Calculated properties

1. wurtzite gallium nitride, silver dopant on a gallium site (AgGa), charge +1, spin 3/2, about C3v symmetry, nucleus: Ga with 4 N at 1.94 to 1.95 Å, 6.1 Å from the atom with the most spin, mean of 6 alike: r²SCAN on HSE06 geometries (remark: the isotropic part lacks core polarization; in a test radical the isotropic part was over 25% off the all-electron value) isotropic ⁶⁹Ga hyperfine coupling a -3.07 MHz, axial ⁶⁹Ga hyperfine coupling b (A∥ = a + 2b) 0.20 MHz